| Compound | Space group | Functional | Result | lab value |
|---|---|---|---|---|
| EuRhIn | Pnma | r2SCAN | volumetric mass density 9.08 g/cm³; signed distance to the hull of all other phases (positive above) -28 meV per atom; cohesive energy per atom 3.99 eV atom⁻¹; DOS(E$_{F}$) 0.80 per eV per atom | - |
| YRh3B2 | P6/mmm | r2SCAN | volumetric mass density 8.87 g/cm³; signed distance to the hull of all other phases (positive above) 2 meV per atom; cohesive energy per atom 6.24 eV atom⁻¹; DOS(E$_{F}$) 0.36 per eV per atom | - |
| Cu2 O1 | Pn-3m | r2SCAN | volumetric mass density 6.21 g/cm³; signed distance to the hull of all other phases (positive above) 27 meV per atom; cohesive energy per atom 4.03 eV atom⁻¹ | density 6 g/cm³ (cubic, 298 K), cohesive energy 3.77 eV per atom (heats of formation) |
| I6 Li1 Mn2 | C2/m | r²SCAN+rVV10 | volumetric mass density 4.95 g/cm³; signed distance to the hull of all other phases (positive above) 45 meV per atom; cohesive energy per atom 2.72 eV atom⁻¹; DOS(E$_{F}$) 0.48 per eV per atom | - |